DFT results

* α-cristobalite SiO2(101) with 4.9 single silanols per nm², O atom (in a molecule with no bond to the surface; bonded to H and O; accepting an H bond from O) of intact adsorbed H2O2, coverage 0.61 per nm²: r²SCAN ΔSCF on r²SCAN+rVV10 geometries (remark: not checked against measurements; less sure, as electrons probably drifted into a level that the hole pulls down) core-level O 1s binding-energy shift (relative to O bonded to H and O in gaseous H2O2) 0.00 eV, final-state (screening) part of the O 1s shift (relative to O bonded to H and O in gaseous H2O2) -1.32 eV
* InGaZnO4 with an amorphous structure, O atom (of a hydroxyl; neighbours Ga at 1.88 Å (which has 4 O), Zn at 2.10 Å (5 O), Zn at 2.23 Å (5 O); H at 0.973 Å; 0.97 Å from the defect) at interstitial H (charge +1; as a hydroxyl; nearest metals Ga at 2.4 Å, Zn at 2.5 Å, Zn at 2.7 Å, Zn at 2.8 Å and Ga at 2.9 Å): r²SCAN ΔSCF (remark: a learned potential made the glass; includes a lasting rearrangement of the glass; without the cell's charged background, about 0.2 eV higher per unit of positive charge) core-level O 1s binding-energy shift (relative to its element's mean in the defect-free film) 1.80 eV
* amorphous In-Ga-Zn oxide (In:Ga:Zn = 2:1:1), O atom (of a hydroxyl; neighbours Zn at 1.97 Å (which has 4 O), Zn at 2.02 Å (4 O), In at 2.24 Å (6 O); H at 1.006 Å; 1.01 Å from the defect) at interstitial H (charge +1; as a hydroxyl; nearest metals Zn at 2.2 Å, Ga at 2.4 Å, Zn at 2.4 Å, In at 2.6 Å and In at 2.8 Å): HSE06 ΔSCF on r²SCAN geometries (remark: a learned potential made the glass; without the cell's charged background, about 0.2 eV higher per unit of positive charge) core-level O 1s binding-energy shift (relative to its element's mean in the defect-free film) 1.61 eV
* amorphous In-Zn oxide (In:Zn = 1:3), O atom (neighbours Zn at 1.91 Å (which has 4 O), Zn at 1.93 Å (4 O), Zn at 2.00 Å (4 O), In at 2.11 Å (6 O)), defect-free, quenched sample 3: LAK ΔSCF on r²SCAN geometries (remark: not checked against measurements; a learned potential made the glass) core-level O 1s binding-energy shift (relative to its element's mean in the defect-free film) 0.06 eV
* hydroxylated (-111) surface of monoclinic HfO2 (2.3 terminal OH/nm², 2.3 bridging OH/nm², 2.3 H2O/nm²), O atom (in C2H3O2; bonded to C; accepting 3 H bonds from O) of reacted acetic acid (split into C2H3O2 (on Hf) and H (on O)), θ = 0.76 nm⁻²: r²SCAN ΔSCF on r²SCAN+rVV10 geometries (remark: not checked against measurements; other products may be lower) core-level O 1s binding-energy shift (relative to O bonded to C in gaseous AcOH) -1.51 eV, initial-state part of the O 1s shift (relative to O bonded to C in gaseous AcOH) 0.23 eV, final-state (screening) part of the O 1s shift (relative to O bonded to C in gaseous AcOH) -1.74 eV
* amorphous oxide with a metal composition of In:Ga:Zn = 2:1:2, O atom (neighbours Ga at 1.81 Å (which has 4 O), Ga at 1.85 Å (4 O), Zn at 1.95 Å (4 O)), quenched structure 1, no defects: HSE06 ΔSCF on r²SCAN geometries (remark: not checked against measurements; a learned potential made the glass) core-level O 1s binding-energy shift (relative to its element's mean in the defect-free film) 0.39 eV
* amorphous Al2O3 with 7.2 F per nm², O atom (bonded to C) of intact adsorbed CoCp(CO)2, coverage 0.90 per nm²: HSE06 ΔSCF on r²SCAN+rVV10 geometries (remark: not checked against measurements; one small patch, and a learned potential made the glass; the surface is metastable, as it has a lower form; a bond of the surface opens) core-level O 1s binding-energy shift (relative to O bonded to C in gaseous CoCp(CO)2) 0.67 eV
* amorphous La2O3 film on amorphous SiO2, O atom (bonded to 2 Si at 1.67 Å and 1 La at 2.76 Å; 2.5 Å into the amorphous SiO2 from the interface) in a stack: r²SCAN ΔSCF on HSE06 geometries (remark: atoms' shifts narrowly missed their lab check; one small model of the interface; includes this model's interface dipole) core-level O 1s binding-energy shift (relative to the mean line inside the amorphous La2O3) 4.29 eV
* amorphous Al2O3 between Mo(110) electrodes with 6.2 more O per nm², O atom (bonded to 1 Al at 1.75 Å and 2 Mo at 2.01 to 2.20 Å; 1.7 Å into the amorphous Al2O3 from the electrode's outer plane) in a stack: PBEsol ΔSCF on r²SCAN geometries (remark: atoms' shifts narrowly missed their lab check; one small model of the interface; the stack has a lower, rebuilt form; the shift's zero is unsure by a few tenths of an eV) core-level O 1s binding-energy shift (relative to the mean line 3 to 5.5 Å from the metal in the amorphous Al2O3) -1.63 eV, initial-state part of the O 1s shift (relative to the mean line 3 to 5.5 Å from the metal in the amorphous Al2O3) -0.14 eV, final-state (screening) part of the O 1s shift (relative to the mean line 3 to 5.5 Å from the metal in the amorphous Al2O3) -1.49 eV
* amorphous Al2O3 on amorphous InGa3Zn2O8, O atom (bonded to 2 Al at 1.76 to 1.91 Å and 1 In at 2.11 Å; 0.9 Å into the amorphous Al2O3 from the interface) in a stack: r²SCAN ΔSCF on HSE06 geometries (remark: atoms' shifts narrowly missed their lab check; one small model of the interface; includes this model's interface dipole) core-level O 1s binding-energy shift (relative to the mean line inside the amorphous InGa3Zn2O8) -0.17 eV
* amorphous oxide with a metal composition of In:Ga:Zn = 10:1:1, O atom (neighbours In at 2.12 Å (which has 5 O), In at 2.18 Å (6 O), In at 2.26 Å (6 O); 2.78 Å from the defect) at interstitial H (charge -1; as H on metal; nearest metals In at 1.9 Å, In at 2.3 Å, In at 2.9 Å, Ga at 3.1 Å and Ga at 3.4 Å): HSE06 ΔSCF on r²SCAN geometries (remark: not checked against measurements; a learned potential made the glass; usually not the lowest form at this charge; without the cell's charged background, about 0.2 eV higher per unit of positive charge) core-level O 1s binding-energy shift (relative to its element's mean in the defect-free film) -0.44 eV
* amorphous indium zinc oxide with an atomic In:Zn ratio of 2:1, O atom (of those within 4 Å) whose 1s level changes most at interstitial H (charge -1): r²SCAN ΔSCF (remark: not checked against measurements; a learned potential made the glass; without the cell's charged background, about 0.2 eV higher per unit of positive charge; some sites aren't minima in HSE06; most sites probably have a lower form) core-level O 1s binding-energy shift (relative to its element's mean in the defect-free film, mean over 8 sites) -0.21 eV, core-level O 1s binding-energy shift (relative to its element's mean in the defect-free film, lowest of 8 sites) -0.56 eV, core-level O 1s binding-energy shift (relative to its element's mean in the defect-free film, highest of 8 sites) 0.09 eV
* hydroxylated m-ZrO2(-111) at a bridging OH coverage of 4.5 nm⁻², O atom (in HO2; bonded to H and O, and to Zr of the surface; donating an H bond to O) of reacted H2O2 (split into HO2 (on Zr) and H (on O)), θ = 0.75 nm⁻²: HSE06 ΔSCF on r²SCAN+rVV10 geometries (remark: not checked against measurements; other products may be lower; less sure, as electrons probably drifted into a level that the hole pulls down) core-level O 1s binding-energy shift (relative to O bonded to H and O in gaseous H2O2) -2.78 eV
* clean Cu(111), O atom (bonded to H and C) of intact adsorbed tBuCOOH, θ = 1.14 nm⁻²: RPBE ΔSCF on r²SCAN+rVV10 geometries (remark: not checked against measurements) core-level O 1s binding-energy shift (relative to O bonded to H and C in gaseous tBuCOOH, after adding the adsorbate-free surface's work function) -1.63 eV
* H-terminated Si(100)-(2×1) (one H per dimer atom), O atom (in C3H6O2; bonded to C, and to Si of the surface) of reacted EtCOOH (inserted into a surface Si-Si bond), θ = 0.85 nm⁻²: r²SCAN ΔSCF on r²SCAN+rVV10 geometries (remark: not checked against measurements; other products may be lower) core-level O 1s binding-energy shift (relative to O bonded to C in gaseous EtCOOH) -1.69 eV, initial-state part of the O 1s shift (relative to O bonded to C in gaseous EtCOOH) 0.83 eV, final-state (screening) part of the O 1s shift (relative to O bonded to C in gaseous EtCOOH) -2.52 eV
* SiO2 on Si(001) (model 3), O atom (bonded to 2 Si at 1.62 to 1.64 Å with an angle of 132°; 3.9 Å from the defect's centre; 1.7 Å into the Si from the interface) at a regular Si-Si bond with added H (charge -1; 0.5 Å into the Si from the interface) in a stack: r²SCAN ΔSCF on HSE06 geometries (remark: atoms' shifts narrowly missed their lab check; one small model of the interface; the passivant doesn't stay bonded at the defect; the named bond stays whole, and another breaks; includes this model's interface dipole) core-level O 1s binding-energy shift (relative to the mean line inside the amorphous SiO2 without the defect) -1.89 eV
* clean TiN(100) surface, O atom (bonded to C, and to Ti of the surface) of intact adsorbed tBuCOOH, θ = 0.86 nm⁻²: RPBE ΔSCF on r²SCAN+rVV10 geometries (remark: not checked against measurements; at best metastable, as a reacted form is lower; the hole is probably overscreened in this small cell) core-level O 1s binding-energy shift (relative to O bonded to C in gaseous tBuCOOH, after adding the adsorbate-free surface's work function) -3.88 eV
* amorphous Al2O3 film on amorphous In3GaZn2O8, mean line of the regular O atoms inside the amorphous Al2O3 in a stack: r²SCAN ΔSCF on HSE06 geometries (remark: one small model of the interface; includes this model's interface dipole) core-level O 1s binding-energy shift (relative to the mean line inside the amorphous In3GaZn2O8) 0.97 eV
* cation-terminated In0.5Ga0.5As(001)/Al2O3 heterostructure, O atom (bonded to 3 Al at 1.75 to 1.98 Å; 2.6 Å from the defect's centre; 5.8 Å into the amorphous Al2O3 from the interface) at an O vacancy (charge 0; 4.5 Å into the amorphous Al2O3 from the interface) in a stack: r²SCAN ΔSCF on HSE06 geometries (remark: atoms' shifts narrowly missed their lab check; one small model of the interface; the alloy is an ordered stand-in) core-level O 1s binding-energy shift (relative to the mean line inside the amorphous Al2O3 without the defect) -0.40 eV
* Al2O3 on the In-terminated (001) face of InP, O atom (bonded to 1 Al at 1.76 Å and 1 In at 2.14 Å with an angle of 103°; 0.2 Å into the amorphous Al2O3 from the interface) in a stack: r²SCAN ΔSCF on HSE06 geometries (remark: atoms' shifts narrowly missed their lab check; one small model of the interface) core-level O 1s binding-energy shift (relative to the mean line inside the amorphous Al2O3) -1.37 eV
* m-phase HfO2(010) film between TiN(001) contacts with 3.7 added oxygen atoms per square nanometer, O atom (bonded to 1 Al at 1.84 Å and 2 Hf at 2.02 to 2.15 Å; bonded to the added Al; 4.1 Å into the monoclinic HfO2(010) from the electrode's outer plane) at Al on Hf's site (3.3 Å into the monoclinic HfO2(010) from the electrode's outer plane) in a stack: PBEsol ΔSCF on r²SCAN geometries (remark: atoms' shifts narrowly missed their lab check; one small model of the interface) core-level O 1s binding-energy shift (relative to the same atom without the defect) -0.04 eV, initial-state part of the O 1s shift (relative to the same atom without the defect) -0.18 eV, final-state (screening) part of the O 1s shift (relative to the same atom without the defect) 0.14 eV
* amorphous In-Ga-Zn oxide (In:Ga:Zn = 1:1:2), O atom (neighbours Ga at 1.90 Å (which has 4 O), Ga at 1.90 Å (4 O), Ga at 2.04 Å (4 O); 2.67 Å from the defect) at an O vacancy holding one H (charge -1; as H on metal; the missing O was bonded to 2 Ga and 1 Zn; nearest metals In at 1.8 Å, Zn at 2.1 Å, Ga at 2.7 Å, In at 3.0 Å and Ga at 3.1 Å): r²SCAN ΔSCF (remark: not checked against measurements; a learned potential made the glass; it may ionize in a larger cell; metals trap two of the electrons, and in HSE06 such forms are almost never as stable as charge +1; without the cell's charged background, about 0.2 eV higher per unit of positive charge) core-level O 1s binding-energy shift (relative to its element's mean in the defect-free film) 0.40 eV
* clean NiSi(010) slab (Miller indices referred to the Pnma cell with b shortest), O atom (in CO; bonded to C) of reacted Ni(CO)4 (split into C3NiO3 (on Ni and Si) and CO (on Ni)), θ = 0.89 nm⁻²: r²SCAN ΔSCF on r²SCAN+rVV10 geometries (remark: not checked against measurements; the thin slab distorts; the surface is metastable, as it has a lower form; other products may be lower) core-level O 1s binding-energy shift (relative to O bonded to C in gaseous Ni(CO)4, after adding the adsorbate-free surface's work function) -2.79 eV, initial-state part of the O 1s shift (relative to O bonded to C in gaseous Ni(CO)4, after adding the adsorbate-free surface's work function) -0.11 eV, final-state (screening) part of the O 1s shift (relative to O bonded to C in gaseous Ni(CO)4, after adding the adsorbate-free surface's work function) -2.68 eV
* amorphous oxide with a metal composition of In:Ga:Zn = 1:2:1, O atom (neighbours In at 2.05 Å (which has 5 O), In at 2.09 Å (6 O), Zn at 2.10 Å (4 O), In at 2.56 Å (5 O); 2.44 Å from the defect) at interstitial H (charge -1; as H on metal; nearest metals Zn at 1.7 Å, In at 2.0 Å, In at 2.6 Å, Zn at 3.0 Å and Ga at 3.1 Å): LAK ΔSCF on r²SCAN geometries (remark: not checked against measurements; a learned potential made the glass; usually not the lowest form at this charge; without the cell's charged background, about 0.2 eV higher per unit of positive charge) core-level O 1s binding-energy shift (relative to its element's mean in the defect-free film) -0.88 eV